First-principles data

crystal	symmetry	case	theory	remark	result
Y₂O₂Se	P-3m1	-3% axial strain in the [11-20] direction	r2SCAN	-	lattice constant a 3.833 Å; lattice constant c 6.856 Å; density 5.613 g/cm³; mean distance to the nearest neighbour 2.394 Å; shortest distance from Y to its first shell of neighbours 2.256 Å; longest distance from Y to its first shell of neighbours 2.293 Å
MgBe₃S₂Te₂	R3m	-	r2SCAN	-	hole mass (harmonic mean over directions) 0.421 m_e
MgLu₂GeO₆	R3	(0001) plane strained biaxially by -2.4%	PBEsol	-	volume 10.8 Å³ per atom
intermetallic MgIn₃	I4/mmm	-	HSE06	without LO-TO splitting	top optical phonon 160 cm⁻¹